Calculated properties

PET-OMat-S (machine-learned potential) run on trigonal MnTiSb2 [#164] finished: bulk modulus = 80 GPa
r2SCAN run on TiCu3 [Pm-3m] finished: bulk modulus = 139 GPa
PET-MAD-S 1.6 (machine-learned potential) run on monoclinic Ag5InF8 [#12] (remark: doubtful: it relaxed to a cell whose proportions differ from the given one's by over 8%) finished: bulk modulus = 51 GPa
rev-vdW-DF2 run on tetragonal carbon dioxide (CO2) [#136] finished: bulk modulus = 8 GPa; vs measured: CO2 (I, Pa-3): bulk modulus 6.1 GPa